Simulation summary

r²SCAN predicts that Zr3TiPd2 intermetallic in No. 99 has a nearest-neighbour Ti–Pd distance of 2.75 Å and a nearest-neighbour Zr–Pd distance of 2.89 Å. r²SCAN predicts that palladium aluminum telluride (Pd6AlTe) in No. 123 has a nearest-neighbour Pd–Al distance of 2.72 Å, a Pd–Pd nearest-neighbor distance of 2.72 Å and a nearest-neighbour Pd–Te distance of 2.80 Å. r²SCAN gives ScTaRu2 intermetallic in No. 225 a nearest-neighbour Sc–Ru distance of 2.74 Å and a nearest-neighbour Ta–Ru distance of 2.74 Å. r²SCAN predicts that As1 Os2 P3 in No. 6 has a P–P nearest-neighbor distance of 2.30 Å, a nearest-neighbour As–P distance of 2.32 Å and a nearest-neighbour Os–P distance of 2.32 Å. r²SCAN+rVV10 gives C22H30N4O12Zn3 in P-1 a nearest-neighbour H–C distance of 1.08 Å, a nearest-neighbour C–O distance of 1.23 Å, a nearest-neighbour N–C distance of 1.34 Å and a nearest-neighbour Zn–O distance of 1.94 Å. r²SCAN gives yttrium silicide (Y4Si7) in No. 12 a Si–Si nearest-neighbor distance of 2.33 Å and a nearest-neighbour Y–Si distance of 2.94 Å. r²SCAN predicts that Cu1 In1 S1 Se2 Ti1 in No. 63 has a nearest-neighbour Cu–S distance of 2.26 Å, a nearest-neighbour Cu–Se distance of 2.37 Å, a nearest-neighbour Ti–S distance of 2.54 Å and a nearest-neighbour In–S distance of 3.05 Å. r²SCAN+rVV10 gives K3ScCl6 in R-3 a nearest-neighbour Sc–Cl distance of 2.50 Å and a nearest-neighbour K–Cl distance of 3.07 Å. r²SCAN predicts that Sr3Mg2Sn9 intermetallic in No. 71 has a Sn–Sn nearest-neighbor distance of 3.02 Å, a nearest-neighbour Mg–Sn distance of 3.07 Å and a nearest-neighbour Sr–Sn distance of 3.48 Å. r²SCAN+rVV10 predicts that thallium indium oxide (Tl5InO4) in No. 12 has a nearest-neighbour In–O distance of 2.18 Å and a nearest-neighbour Tl–O distance of 2.44 Å. r²SCAN+U+rVV10 gives Br2 Cl1 Mn1 Rb1 in No. 166 a nearest-neighbour Mn–Cl distance of 2.52 Å, a nearest-neighbour Mn–Br distance of 2.67 Å, a nearest-neighbour Rb–Br distance of 3.67 Å and a nearest-neighbour Rb–Cl distance of 3.67 Å. r²SCAN+rVV10 predicts that C17H22N2O2 in No. 1 has a nearest-neighbour H–N distance of 1.01 Å, a nearest-neighbour C–H distance of 1.08 Å, a nearest-neighbour C–O distance of 1.26 Å and a C–C nearest-neighbor distance of 1.39 Å. r²SCAN predicts that Ta2Nb3Ru2 intermetallic in No. 12 has a nearest-neighbour Ta–Ru distance of 2.73 Å, a nearest-neighbour Nb–Ru distance of 2.78 Å and a Nb–Nb nearest-neighbor distance of 2.79 Å. r²SCAN predicts that Na2In2(HPO4)4·H2O in P-1 has a nearest-neighbour H–O distance of 0.96 Å, a nearest-neighbour P–O distance of 1.51 Å, a nearest-neighbour In–O distance of 2.10 Å and a nearest-neighbour Na–O distance of 2.32 Å. r²SCAN+U gives strontium magnesium cobalt oxide (SrMg14CoO16) in No. 47 a nearest-neighbour Co–O distance of 1.96 Å, a nearest-neighbour Mg–O distance of 1.96 Å and a nearest-neighbour Sr–O distance of 2.17 Å. r²SCAN predicts that TiCo6Al5 intermetallic in No. 65 has a nearest-neighbour Co–Al distance of 2.47 Å and a nearest-neighbour Ti–Co distance of 2.48 Å.